Simulation summary

Q: What does PBEsol + Landauer transport give for RuAl (CsCl prototype) with Ru replaced by Si at the Σ5 [001](210) STGB (solute coverage of 0.84 nm⁻²) (remark: the same calculation in r2SCAN missed its lab check on pure metals' clean boundaries; may not be converged)?
A: The excess specific resistance relative to the clean boundary is 0.51 fΩ m², the area-normalized resistance is 2.21 fΩ m², the average reflection probability R is 74.7 % and the area-normalized Landauer conductance is 0.3386 ×10¹⁵ S/m².

Task: estimate the PBEsol + Landauer transport result for Si at the (11-21)[1-100] symmetric tilt grain boundary in hcp Ru (substituting for Ru, 2.39 solute atoms per nm²) (remark: the same calculation in r2SCAN missed its lab check on pure metals' clean boundaries; the solute changed the boundary's structure; may not be converged).
Answer: excess specific resistance relative to the clean boundary 0.151 fΩ m², area-normalized resistance 0.548 fΩ m², average reflection probability R 46.1 % and area-normalized Landauer conductance 0.8410 ×10¹⁵ S/m²

Task: estimate the r2SCAN + Landauer transport result for the H impurity in a Σ7 [1̄11](321) symmetric tilt boundary of FCC Cu (interstitial dopant, areal concentration 1.05×10¹⁸ m⁻²) (remark: this method missed its lab check on pure metals' clean boundaries; may not be converged).
Answer: excess specific resistance relative to the clean boundary 0.025 fΩ m², area-normalized resistance 0.182 fΩ m², average reflection probability R 17.2 % and area-normalized Landauer conductance 0.9473 ×10¹⁵ S/m²

Q: What does LAK + Landauer transport give for interstitial C at the asymmetric 35.4° grain boundary (1 -4 1)/(-11 -4 5) (Σ27) in bcc Mo (site ranked 57 of 67 from the most stable by a learned potential, 0.79 solute atoms per nm²) (remark: the same calculation in r2SCAN missed its lab check on pure metals' clean boundaries)?
A: The excess specific resistance relative to the clean boundary is 0.032 fΩ m², the area-normalized resistance is 1.03 fΩ m², the mean electron reflectance with the (1 4̄ 1) grain as the incident side is 55.1 %, the mean electron reflectance with the (1̄1 4̄ 5) grain as the incident side is 54.3 % and the area-normalized Landauer conductance is 0.5321 ×10¹⁵ S/m².